Simulation summary

| formula | space group | method | mean atoms-in-molecules (AIM) charge on Ce [e] | mean atoms-in-molecules (AIM) charge on Fe [e] | mean atoms-in-molecules (AIM) charge on B [e] |
|---|---|---|---|---|---|
| tetragonal CeFe4B4 | P4_2/n | r2SCAN meta-GGA | 1.56 | 0.23 | -0.62 |